First-principles data

Pb2Ti4O9F2 [C2/m]
functional: derived from AMSET without the carriers' screening of phonons (r2SCAN's bands fitted to HSE06's, with spin-orbit coupling), and from the phonons' Boltzmann equation (r2SCAN+U)
peak figure of merit with holes at 300 K for the calculated lattice: 0.056

Ga2TeSe2 [I4_1md]
functional: derived from AMSET without the carriers' screening of phonons (r2SCAN's bands fitted to HSE06's, with spin-orbit coupling), and from the phonons' Boltzmann equation (r2SCAN+rVV10)
peak figure of merit with holes at 300 K for the calculated lattice: 0.0246

SrSc2S4 [Pnma]
functional: derived from AMSET without the carriers' screening of phonons (r2SCAN's bands fitted to HSE06's, with spin-orbit coupling), and from the phonons' Boltzmann equation (r2SCAN+rVV10)
peak figure of merit with holes at 300 K for the calculated lattice: 0.0154

ZnGeAsP [Cc], temperature: 300
functional: derived from AMSET without the carriers' screening of phonons (r2SCAN's bands fitted to HSE06's, with spin-orbit coupling), and from the phonons' Boltzmann equation (r2SCAN)
peak figure of merit with holes at 300 K for the calculated lattice: 0.0291

karrooite (MgTi2O5) [Cmcm]
functional: derived from AMSET without the carriers' screening of phonons (r2SCAN's bands fitted to HSE06's, with spin-orbit coupling), and from the phonons' Boltzmann equation (r2SCAN+U)
peak figure of merit with holes at 300 K for the calculated lattice: 0.0329